Relaxed structures from a DFT study of the reaction O-Ni(C5H5)* + H2S → O-Ni(SH)* + CpH (co-reactant's ligand exchange; following O-H* + NiCp2 → O-Ni(C5H5)* + CpH; the grafted Ni is bonded to one O of the surface) on α-cristobalite SiO2(101) with 4.9 single silanols per nm²

They can include metastable forms and reference structures, such as a clean host or a free molecule. Learned potentials proposed many of the starting structures, and made any amorphous part.

A slab (H16NiO64SSi32, net moment 2 μB), relaxed in r2SCAN+rVV10 with the first 40 atoms held:
114
Lattice="12.8567 0 0 -2.0524 12.6918 0 0 0 25" pbc="T T F"
H 7.08 2.814 6
H 3.353 5.987 6
H -0.375 9.16 6
H 8.755 12.333 6
H 1.73 0.184 6.474
H 10.859 3.357 6.474
H 7.132 6.53 6.474
H 3.405 9.703 6.474
O 5.86 1.102 7.332
O 2.133 4.275 7.332
O 11.262 7.448 7.332
O 7.535 10.621 7.332
Si 6.589 2.542 7.355
Si 2.862 5.715 7.355
Si -0.866 8.888 7.355
Si 8.264 12.061 7.355
Si 2.254 0.294 7.843
O 9.266 0.518 7.774
Si 11.383 3.467 7.843
O 5.539 3.691 7.774
Si 7.656 6.64 7.843
O 1.812 6.864 7.774
Si 3.929 9.813 7.843
O 10.942 10.037 7.774
O 0 2.816 7.898
O 9.129 5.989 7.898
O 5.402 9.162 7.898
O 1.675 12.335 7.898
Si 5.232 0.017 8.345
O 2.383 1.84 8.29
Si 1.505 3.19 8.345
O 11.512 5.013 8.29
Si 10.634 6.363 8.345
O 7.785 8.186 8.29
Si 6.907 9.536 8.345
O 4.058 11.358 8.29
O 7.806 2.577 8.414
O 4.078 5.75 8.414
O 0.351 8.923 8.414
O 9.48 12.096 8.414
Si 1.647 8.067 8.844
Si 9.104 1.719 8.86
O 10.407 2.673 8.863
Si 5.376 4.893 8.851
O 6.678 5.849 8.867
O 2.957 9.013 8.866
Si 10.782 11.238 8.853
O -0.775 12.196 8.862
O 5.268 0.666 9.819
O 1.506 3.83 9.827
O 10.671 6.993 9.825
O 6.96 10.124 9.845
O 1.414 7.497 10.335
O 8.899 1.169 10.365
O 5.158 4.351 10.359
O 10.614 10.658 10.35
O 1.764 11.683 11.213
Si 4.601 0.41 11.26
O 0.053 2.202 11.285
Si 0.852 3.609 11.287
O 9.175 5.376 11.268
Si 10.005 6.769 11.271
Si 6.3 9.96 11.299
O 5.456 8.569 11.364
O 5.315 11.204 11.544
O 3.58 1.613 11.596
O -0.141 4.831 11.636
O 9.008 8.005 11.57
Si 9.374 1.37 11.905
Si 5.649 4.513 11.891
Si 1.913 7.707 11.853
Si 11.09 10.897 11.882
O 3.378 7.037 12.023
O 10.844 0.74 12.111
O 7.125 3.911 12.078
O -0.294 10.286 12.147
O 2.094 9.268 12.232
O -1.665 12.466 12.23
O 9.491 2.935 12.296
O 5.75 6.082 12.332
Si 4.893 7.44 12.349
O 5.749 0.409 12.396
Si 12.382 1.133 12.391
O 2.039 3.607 12.386
Si 8.662 4.314 12.386
O 11.15 6.767 12.406
O 7.44 9.926 12.449
Si 1.259 10.65 12.36
Si 3.34 2.726 12.751
O 4.614 3.726 12.847
Si -0.365 5.947 12.798
O 0.89 6.969 12.847
Si 8.802 9.085 12.756
O 10.034 10.127 12.834
Si 5.031 12.25 12.763
O 8.328 0.593 12.864
O 1.517 11.327 13.821
O 12.52 1.747 13.882
O 8.902 4.928 13.869
O 5.003 8.088 13.892
H 8.777 5.874 14.019
O 8.649 8.203 14.108
H 2.444 11.351 14.101
O 4.741 11.414 14.1
H 0.547 1.948 14.211
O 3.012 2.003 14.168
H 3.3 1.091 14.283
O -0.484 5.3 14.27
H 11.597 4.765 14.46
H 4.975 7.426 14.593
H 8.255 8.595 14.903
Ni 5.325 9.904 14.883
S 6.504 8.955 16.389
H 6.592 9.976 17.261

A slab (H16NiO64SSi32), relaxed in r2SCAN+rVV10 with the first 40 atoms held:
114
Lattice="12.8567 0 0 -2.0524 12.6918 0 0 0 25" pbc="T T F"
H 7.08 2.814 6
H 3.353 5.987 6
H -0.375 9.16 6
H 8.755 12.333 6
H 1.73 0.184 6.474
H 10.859 3.357 6.474
H 7.132 6.53 6.474
H 3.405 9.703 6.474
O 5.86 1.102 7.332
O 2.133 4.275 7.332
O 11.262 7.448 7.332
O 7.535 10.621 7.332
Si 6.589 2.542 7.355
Si 2.862 5.715 7.355
Si -0.866 8.888 7.355
Si 8.264 12.061 7.355
Si 2.254 0.294 7.843
O 9.266 0.518 7.774
Si 11.383 3.467 7.843
O 5.539 3.691 7.774
Si 7.656 6.64 7.843
O 1.812 6.864 7.774
Si 3.929 9.813 7.843
O 10.942 10.037 7.774
O 0 2.816 7.898
O 9.129 5.989 7.898
O 5.402 9.162 7.898
O 1.675 12.335 7.898
Si 5.232 0.017 8.345
O 2.383 1.84 8.29
Si 1.505 3.19 8.345
O 11.512 5.013 8.29
Si 10.634 6.363 8.345
O 7.785 8.186 8.29
Si 6.907 9.536 8.345
O 4.058 11.358 8.29
O 7.806 2.577 8.414
O 4.078 5.75 8.414
O 0.351 8.923 8.414
O 9.48 12.096 8.414
Si 10.775 11.24 8.845
Si 9.107 1.719 8.851
O 10.408 2.675 8.864
Si 5.377 4.893 8.855
O 6.681 5.846 8.865
Si 1.647 8.066 8.855
O 2.954 9.017 8.865
O -0.772 12.188 8.866
O 5.269 0.624 9.843
O 1.547 3.825 9.826
O 10.645 7.003 9.826
O 6.955 10.158 9.829
O 8.931 1.133 10.346
O 10.527 10.679 10.336
O 5.183 4.332 10.359
O 1.425 7.519 10.359
O 0.133 2.1 11.207
Si 4.643 0.354 11.302
Si 0.891 3.531 11.265
O 9.244 5.324 11.269
Si 10.017 6.747 11.289
O 5.507 8.496 11.266
Si 6.318 9.899 11.282
O 1.813 11.626 11.291
O -0.143 4.711 11.628
O 5.305 11.116 11.605
O 3.617 1.551 11.657
O 9 7.94 11.665
Si 11.088 10.834 11.841
Si 9.442 1.341 11.869
Si 5.692 4.513 11.888
Si 1.941 7.657 11.888
O -0.304 10.169 11.925
O 3.423 7.039 12.015
O 10.913 0.709 12.09
O 7.163 3.886 12.08
O 9.558 2.903 12.246
Si 12.458 1.073 12.348
O 5.788 6.067 12.318
O -1.599 12.391 12.272
O 5.807 0.369 12.43
O 2.049 3.521 12.395
Si 8.702 4.268 12.378
O 11.21 6.749 12.378
Si 4.946 7.443 12.369
O 2.049 9.203 12.37
O 7.473 9.91 12.406
Si 1.197 10.572 12.362
O 8.401 0.567 12.833
Si 3.393 2.708 12.77
O 4.662 3.7 12.842
Si -0.359 5.855 12.76
O 0.935 6.822 12.84
Si 8.808 9.081 12.808
O 10.077 10.081 12.841
Si 5.104 12.228 12.762
O -0.206 1.776 13.811
O 8.825 4.896 13.866
O 5.142 8.062 13.858
O 1.262 11.215 13.858
H 0.897 12.101 13.949
H 4.917 8.989 14.001
O 4.952 11.391 14.15
H 0.686 1.755 14.178
O 3.057 2.021 14.211
O -0.707 5.148 14.183
H 9.71 5.091 14.198
H -0.446 4.227 14.289
O 8.679 8.458 14.291
H 7.941 7.864 14.456
H 3.782 1.733 14.785
Ni 4.599 11.97 15.716
S 5.053 0.359 16.273
H 2.106 12.038 16.355

A slab (H16NiO64SSi32, net moment 2 μB), relaxed in r2SCAN+rVV10 with the first 40 atoms held:
114
Lattice="12.8567 0 0 -2.0524 12.6918 0 0 0 25" pbc="T T F"
H 7.08 2.814 6
H 3.353 5.987 6
H -0.375 9.16 6
H 8.755 12.333 6
H 1.73 0.184 6.474
H 10.859 3.357 6.474
H 7.132 6.53 6.474
H 3.405 9.703 6.474
O 5.86 1.102 7.332
O 2.133 4.275 7.332
O 11.262 7.448 7.332
O 7.535 10.621 7.332
Si 6.589 2.542 7.355
Si 2.862 5.715 7.355
Si -0.866 8.888 7.355
Si 8.264 12.061 7.355
Si 2.254 0.294 7.843
O 9.266 0.518 7.774
Si 11.383 3.467 7.843
O 5.539 3.691 7.774
Si 7.656 6.64 7.843
O 1.812 6.864 7.774
Si 3.929 9.813 7.843
O 10.942 10.037 7.774
O 0 2.816 7.898
O 9.129 5.989 7.898
O 5.402 9.162 7.898
O 1.675 12.335 7.898
Si 5.232 0.017 8.345
O 2.383 1.84 8.29
Si 1.505 3.19 8.345
O 11.512 5.013 8.29
Si 10.634 6.363 8.345
O 7.785 8.186 8.29
Si 6.907 9.536 8.345
O 4.058 11.358 8.29
O 7.806 2.577 8.414
O 4.078 5.75 8.414
O 0.351 8.923 8.414
O 9.48 12.096 8.414
Si 1.648 8.065 8.849
Si 10.78 11.242 8.846
Si 9.105 1.716 8.86
O 10.408 2.672 8.863
Si 5.377 4.893 8.856
O 6.681 5.846 8.864
O 2.951 9.021 8.866
O -0.771 12.192 8.866
O 5.236 0.658 9.824
O 1.54 3.833 9.822
O 10.636 6.999 9.828
O 6.957 10.165 9.824
O 1.428 7.503 10.348
O 10.59 10.677 10.347
O 8.924 1.134 10.358
O 5.177 4.339 10.361
O 0.111 2.136 11.22
Si 4.635 0.423 11.294
Si 0.876 3.565 11.261
O 9.257 5.323 11.301
Si 10.009 6.756 11.296
O 5.486 8.517 11.25
Si 6.294 9.924 11.27
O 1.818 11.675 11.315
O -0.149 4.757 11.612
O 5.28 11.141 11.572
O 3.591 1.596 11.663
O 8.991 7.956 11.656
Si 9.412 1.32 11.896
Si 5.686 4.532 11.889
Si 1.957 7.643 11.869
Si 11.081 10.871 11.871
O 3.432 7.026 12.018
O 10.901 0.722 12.108
O 7.151 3.898 12.078
O -0.295 10.24 12.079
O 9.519 2.884 12.278
O 5.801 6.089 12.305
O 2.091 9.211 12.294
Si 1.25 10.572 12.337
O -1.614 12.429 12.287
O 5.825 0.458 12.374
Si 12.438 1.112 12.365
O 2.033 3.572 12.39
Si 8.689 4.266 12.4
O 11.211 6.791 12.378
Si 4.954 7.461 12.363
O 7.445 9.918 12.402
Si 3.371 2.755 12.78
O 4.646 3.739 12.847
Si -0.364 5.889 12.757
O 0.933 6.86 12.839
Si 8.785 9.095 12.8
O 10.052 10.104 12.835
Si 5.056 12.217 12.771
O 8.398 0.507 12.858
O -0.211 1.814 13.824
O 5.142 8.089 13.847
O 8.796 4.896 13.887
O 1.457 11.171 13.892
H 5.025 9.039 13.978
O 4.687 11.431 14.12
H 0.695 1.837 14.159
O 3.001 2.09 14.218
H 9.673 5.089 14.237
O -0.707 5.182 14.177
H 0.745 11.746 14.197
H -0.431 4.268 14.301
O 8.672 8.471 14.282
H 7.914 7.913 14.478
H 3.678 1.771 14.833
Ni 3.13 11.64 15.023
H 0.856 12.596 16.255
S 4.21 0.053 16.571
